DFT results

1. the gas-phase dissociative electron attachment e⁻ + NiH(acac) → NiH + acac⁻, acac: acetylacetonato: PBE0-D3(BJ)//ωB97X-D3(BJ) (remark: not checked against measurements) thermochemical reaction threshold ΔE(0 K) 0.87 eV
2. process e⁻ + W(CO)3(PH3) → W(CO)2(PH3)⁻ + CO (DEA, gas phase): r2SCAN-D4//ωB97X-D3(BJ) (remark: not checked against measurements) thermochemical reaction threshold ΔE(0 K) 1.06 eV
3. gas-phase dissociative ionization e⁻ + ZnEtPh → ZnEt + Ph⁺ + 2 e⁻: B2GP-PLYP-D3(BJ)//ωB97X-D3(BJ) (remark: not checked against measurements) thermochemical reaction threshold ΔE(0 K) 11.68 eV
4. reaction MoClBr(g) + e⁻ → MoCl⁺(g) + Br(g) + 2e⁻: CCSD(T)//ωB97X-D3(BJ) (remark: not checked against measurements) thermochemical reaction threshold ΔE(0 K) 11.46 eV
5. gas-phase ion-pair formation e⁻ + Si(OMe)3(OEt) → Si(OMe)2(OEt)⁺ + OCH3⁻ + e⁻: ωB97M-V//ωB97X-D3(BJ) (remark: not checked against measurements) thermochemical reaction threshold ΔE(0 K) 9.76 eV
6. gas-phase dissociative ionization e⁻ + ZrF4(NMe3) → ZrF4⁺ + NMe3 + 2 e⁻: PBE0-D3(BJ)//ωB97X-D3(BJ) (remark: not checked against measurements) thermochemical reaction threshold ΔE(0 K) 14.73 eV
7. reaction IrOBr4(g) + e⁻ → IrBr4⁺(g) + O(g) + 2e⁻: ωB97M-V//ωB97X-D3(BJ) (remark: not checked against measurements) thermochemical reaction threshold ΔE(0 K) 11.78 eV
8. the gas-phase dissociative ionization e⁻ + Hf(NMe2)(OEt) → Hf(NMe2)⁺ + OEt + 2 e⁻: PBE0-D3(BJ)//ωB97X-D3(BJ) (remark: not checked against measurements; a structure keeps a stray imaginary mode) thermochemical reaction threshold ΔE(0 K) 10.85 eV
9. gas-phase DEA channel Co(SiCl3)(CO)4 + e⁻ → Co(CO)4 + SiCl3⁻: ωB97M-V//ωB97X-D3(BJ) (remark: not checked against measurements; the double hybrid and the other functionals disagree) thermochemical reaction threshold ΔE(0 K) -0.47 eV
10. the gas-phase ion-pair formation e⁻ + Zr(CF3)(OMe)3 → Zr(OMe)3⁺ + CF3⁻ + e⁻: B2GP-PLYP-D3(BJ)//ωB97X-D3(BJ) (remark: not checked against measurements) thermochemical reaction threshold ΔE(0 K) 7.41 eV
11. process e⁻ + Ta(SH)5 → Ta(SH)4⁻ + SH (DEA, gas phase): ωB97M-V//ωB97X-D3(BJ) (remark: not checked against measurements; a ground state's spin is unsure; spin-contaminated) thermochemical reaction threshold ΔE(0 K) 0.93 eV
12. gas-phase dissociative ionization e⁻ + [AlMe2(OiPr)]2 → AlMe2(OiPr)⁺ + AlMe2(OiPr) + 2 e⁻: ωB97M-V//ωB97X-D3(BJ) (remark: not checked against measurements) thermochemical reaction threshold ΔE(0 K) 11.56 eV
13. gas-phase ion-pair formation e⁻ + SbPhCl2 → SbCl2⁻ + Ph⁺ + e⁻: ωB97M-V//ωB97X-D3(BJ) (remark: not checked against measurements; a ground state's spin is unsure) thermochemical reaction threshold ΔE(0 K) 9.11 eV
14. the gas-phase dissociative electron attachment e⁻ + WCp(NO) → W(NO) + Cp⁻: r2SCAN-D4//ωB97X-D3(BJ) (remark: not checked against measurements; a ground state's spin is unsure) thermochemical reaction threshold ΔE(0 K) 2.42 eV
15. the gas-phase dissociative ionization e⁻ + ZnH(NMe2) → ZnH + NMe2⁺ + 2 e⁻: PBE0-D3(BJ)//ωB97X-D3(BJ) (remark: not checked against measurements; a ground state's spin is unsure; the ion is taken intact, though it has a lower isomer) thermochemical reaction threshold ΔE(0 K) 11.48 eV
16. OH⁺ + ZrF2(OH) + 2e⁻ fragmentation channel of gas-phase ZrF2(OH)2 under electron impact: CCSD(T)//ωB97X-D3(BJ) (remark: not checked against measurements) thermochemical reaction threshold ΔE(0 K) 18.46 eV
17. the gas-phase dissociative electron attachment e⁻ + HfF3(NH2) → HfF3⁻ + NH2: r2SCAN-D4//ωB97X-D3(BJ) (remark: not checked against measurements) thermochemical reaction threshold ΔE(0 K) 3.44 eV
18. gas-phase ion-pair formation e⁻ + SiMe3(NH2) → SiMe3⁺ + NH2⁻ + e⁻: ωB97M-V//ωB97X-D3(BJ) (remark: not checked against measurements) thermochemical reaction threshold ΔE(0 K) 10.10 eV
19. Cl⁺ fragment ion production via e⁻ + MoF2Cl3 → MoF2Cl2 + Cl⁺ + 2e⁻ in the gas phase: PBE0-D3(BJ)//ωB97X-D3(BJ) (remark: not checked against measurements) thermochemical reaction threshold ΔE(0 K) 15.27 eV
20. electron-impact ion-pair formation from gas-phase CrOCl4 giving CrCl4⁺ and O⁻: B2GP-PLYP-D3(BJ)//ωB97X-D3(BJ) (remark: not checked against measurements; spin-contaminated) thermochemical reaction threshold ΔE(0 K) 10.55 eV
21. gas-phase dissociative electron attachment e⁻ + PPhCl2 → PCl2 + Ph⁻: B2GP-PLYP-D3(BJ)//ωB97X-D3(BJ) (remark: not checked against measurements) thermochemical reaction threshold ΔE(0 K) 2.39 eV
22. reaction AlH2(AsH3)(g) + e⁻ → AlH(AsH3)⁺(g) + H(g) + 2e⁻: r2SCAN-D4//ωB97X-D3(BJ) (remark: not checked against measurements) thermochemical reaction threshold ΔE(0 K) 9.40 eV
23. reaction GaCl(PH3)(g) + e⁻ → Ga(PH3)⁻(g) + Cl(g): r2SCAN-D4//ωB97X-D3(BJ) (remark: not checked against measurements) thermochemical reaction threshold ΔE(0 K) 4.07 eV
24. the gas-phase dissociative ionization e⁻ + Pt(C2H4)(CO)2 → Pt(C2H4)(CO) + CO⁺ + 2 e⁻: ωB97M-V//ωB97X-D3(BJ) (remark: not checked against measurements) thermochemical reaction threshold ΔE(0 K) 15.55 eV
25. the gas-phase dissociative ionization e⁻ + Co(C2Me2)(CO)(NO) → Co(CO)(NO)⁺ + MeC≡CMe + 2 e⁻, C2Me2: 2-butyne: B2GP-PLYP-D3(BJ)//ωB97X-D3(BJ) (remark: not checked against measurements) thermochemical reaction threshold ΔE(0 K) 8.78 eV
26. gas-phase dissociative ionization e⁻ + InEtCl2 → InEtCl⁺ + Cl + 2 e⁻: ωB97M-V//ωB97X-D3(BJ) (remark: not checked against measurements) thermochemical reaction threshold ΔE(0 K) 10.75 eV
27. Br⁺ fragment ion production via e⁻ + MoOBr2 → MoOBr + Br⁺ + 2e⁻ in the gas phase: PBE0-D3(BJ)//ωB97X-D3(BJ) (remark: not checked against measurements) thermochemical reaction threshold ΔE(0 K) 15.55 eV
28. H⁻ production by DEA to gas-phase TaH2Cl with TaHCl as the neutral fragment: ωB97M-V//ωB97X-D3(BJ) (remark: not checked against measurements; a ground state's spin is unsure) thermochemical reaction threshold ΔE(0 K) 2.51 eV
29. Br⁻ production by DEA to gas-phase GaBr3(C2H4) with GaBr2(C2H4) as the neutral fragment: ωB97M-V//ωB97X-D3(BJ) (remark: not checked against measurements) thermochemical reaction threshold ΔE(0 K) 0.23 eV
30. reaction WCl4(NH2)(g) + e⁻ → WCl3(NH2)⁻(g) + Cl(g): PBE0-D3(BJ)//ωB97X-D3(BJ) (remark: not checked against measurements) thermochemical reaction threshold ΔE(0 K) 1.52 eV
31. gas-phase dissociative ionization e⁻ + Cu(OH)(dmap) → Cu(dmap)⁺ + OH + 2 e⁻, dmap: 1-dimethylamino-2-propoxo: ωB97M-V//ωB97X-D3(BJ) (remark: not checked against measurements) thermochemical reaction threshold ΔE(0 K) 10.33 eV
32. gas-phase ion-pair formation e⁻ + InMe(NH2)2 → InMe(NH2)⁺ + NH2⁻ + e⁻: B2GP-PLYP-D3(BJ)//ωB97X-D3(BJ) (remark: not checked against measurements) thermochemical reaction threshold ΔE(0 K) 8.66 eV